Q: What does HSE06 on r²SCAN geometries give for a Ga atom (bonded to 4 O; 3.67 Å from the defect) at interstitial H (charge +1; as a hydroxyl; nearest metals Ga at 2.6 Å, In at 2.6 Å, Zn at 2.6 Å, Zn at 2.9 Å and Ga at 3.2 Å) in amorphous InGaZnO4 (remark: such values missed their lab check; a learned potential made the glass; includes a lasting rearrangement of the glass; the sign means little, as η is near 1)?
A: The ⁷¹Ga quadrupole coupling constant (C_Q) is 16.3 MHz.